{"formula": "triclinic copper metavanadate", "sg": "P-1, No. 2", "xc": "r²SCANh", "cell volume per atom [Å^3/atom]": 12.3}
{"formula": "Ca3MgGe2Te2O14", "sg": "C2/m", "xc": "hybrid DFT (HSE06)", "cell volume per atom [Å^3/atom]": 11.5}
{"formula": "monoclinic TaW12ReS28", "sg": "Pm, No. 6", "xc": "HSE06+D3", "cell volume per atom [Å^3/atom]": 17.5}
{"formula": "monoclinic Cs2AuCdAlSiP4", "sg": "P2, No. 3", "xc": "r²SCANh", "cell volume per atom [Å^3/atom]": 28.1}